DFT results

With LDA, we obtain for the monoclinic aluminum oxide Al₂O₃(010) surface [C2/c, monoclinic] (5.7 Å film) an ionization energy of 7.15 eV.